{"formula": "vanadium beryllide", "sg": "#139", "xc": "DFT (r2SCAN)", "mean phonon frequency (V) [cm-1]": 249, "mean phonon frequency (Be) [cm-1]": 530}
{"formula": "copper chromium tin sulfide (Cu2Cr3SnS8)", "sg": "#166", "xc": "DFT (r2SCAN)", "mean phonon frequency (Cu) [cm-1]": 135, "mean phonon frequency (Cr) [cm-1]": 222, "mean phonon frequency (Sn) [cm-1]": 137, "mean phonon frequency (S) [cm-1]": 270}
{"formula": "strontium aluminum tin oxide (Sr3Al2SnO9)", "sg": "#164", "xc": "DFT (r2SCAN)", "mean phonon frequency (Sr) [cm-1]": 124, "mean phonon frequency (Al) [cm-1]": 355, "mean phonon frequency (Sn) [cm-1]": 215, "mean phonon frequency (O) [cm-1]": 380}
{"formula": "manganese uranate", "sg": "#74", "xc": "r2SCAN+U", "mean phonon frequency (Mn) [cm-1]": 183, "mean phonon frequency (U) [cm-1]": 159, "mean phonon frequency (O) [cm-1]": 376}
{"formula": "BaThP2O8", "sg": "#15", "xc": "DFT (r2SCAN)", "mean phonon frequency (Ba) [cm-1]": 76, "mean phonon frequency (Th) [cm-1]": 119, "mean phonon frequency (P) [cm-1]": 640, "mean phonon frequency (O) [cm-1]": 492}
{"formula": "Ca(O2)2", "sg": "P2/m", "xc": "r2SCAN+rVV10", "mean phonon frequency (Ca) [cm-1]": 217, "mean phonon frequency (O) [cm-1]": 357}
{"formula": "magnesium vanadium oxide (Mg4VO5)", "sg": "#87", "xc": "r2SCAN+U", "mean phonon frequency (Mg) [cm-1]": 342, "mean phonon frequency (V) [cm-1]": 289, "mean phonon frequency (O) [cm-1]": 445}
{"formula": "barium gadolinium rhenium oxide (Ba3GdRe2O9)", "sg": "#194", "xc": "DFT (r2SCAN)", "mean phonon frequency [cm-1]": 268, "Debye temperature of the mean phonon frequency [K]": 514, "widest phonon gap [cm-1]": 133, "zero point energy [meV/atom]": 49.9, "isochoric specific heat at 298 K [J/(g K)]": 0.290}
{"formula": "AgCO3", "sg": "#15", "xc": "DFT (r2SCAN)", "mean phonon frequency (Ag) [cm-1]": 134, "mean phonon frequency (C) [cm-1]": 952, "mean phonon frequency (O) [cm-1]": 492}
{"formula": "Al2SiSe", "sg": "I-42d", "xc": "DFT (r2SCAN)", "mean phonon frequency (Al) [cm-1]": 270, "mean phonon frequency (Si) [cm-1]": 308, "mean phonon frequency (Se) [cm-1]": 146}
{"formula": "bismuth iridium oxide (Bi4Ir6O19)", "sg": "#197", "xc": "DFT (r2SCAN)", "mean phonon frequency (Bi) [cm-1]": 61, "mean phonon frequency (Ir) [cm-1]": 196, "mean phonon frequency (O) [cm-1]": 441}
{"formula": "Mg2ScMoO6", "sg": "P1", "xc": "r2SCAN+U", "mean phonon frequency (Mg) [cm-1]": 320, "mean phonon frequency (Sc) [cm-1]": 286, "mean phonon frequency (Mo) [cm-1]": 257, "mean phonon frequency (O) [cm-1]": 436}